crystal & symmetry & system & functional & remark & result \\
\hline
BeGeS3 & R3m, no. 160 & B atom occupying a Ge lattice site (B_{Ge}), sublattice concentration 1/7 & PBE+D3(BJ) & - & length of lattice vector a 3.410 Å; c 27.82 Å; mean dopant–neighbour distance over the 6 closest atoms 2.638 Å; atomic volume change ΔΩ/Ω0 0.514 % \\
ZrSeTe & - & Y substituting for Zr in a sheet, 25% Y & GGA-PBEsol & - & thickness between the outermost atoms 3.435 Å; mean dopant–neighbour distance over the 6 closest atoms 2.900 Å; areal strain based on area per atom 2.624 % \\
InGaSe2 & Pm, no. 6 & 2D form, 1L nanosheet & PBE+D3(BJ) & - & conduction band minimum below the vacuum level 4.14 eV \\
chalcopyrite AgGaS2 & I-42d & neutral Ag vacancy, 32-atom cell, from the pure elements & GGA-PBE & - & E_form 1.01 eV \\
Ta2Pt2SSe7 & Pm, no. 6 & - & PBE+D3(BJ) & - & density of states N(E) averaged over approximately EF ± 0.4 eV 0.361 states/eV per atom \\
SnSiO4 & Cmmm, no. 65 & - & GGA-PBE & - & V/N 10.2 Å3/atom \\
(110)-oriented pyrite-type zinc diselenide surface & - & 8.8 Å thick film & GGA-PBEsol & - & mean nearest-neighbour distance 2.429 Å; film thickness t from the outermost nuclear positions 8.718 Å; minimum interatomic distance 2.369 Å \\
(001)-oriented B20 manganese silicide surface & - & 6.8 Å thick film & GGA-PBEsol & doubtful: it includes the strain energy of another functional's geometry & γ_surf 2.44 J m-2 \\
(10-10)-oriented Sc2VN3 surface & P-3m1, no. 164 & 8.0 Å thick film & GGA-PBE & - & γ_surf 2.27 J m-2 \\
MoSiC2 & P63mc, no. 186 & - & PET-OMat-S (machine-learned potential) & - & formation enthalpy 0.28 eV/atom \\
NiCo2S4 (nickel cobalt sulphide) & I41/amd, no. 141 & Pb atom occupying a Co lattice site (Pb_{Co}), sublattice concentration 1/8 & PET-OMat-S (machine-learned potential) & - & substitutional energy 2.24 eV \\
GaAlNP & Pmm2, no. 25 & - & r²SCAN & doubtful & density of states N(E) averaged over approximately EF ± 0.4 eV 0.029 states/eV per atom \\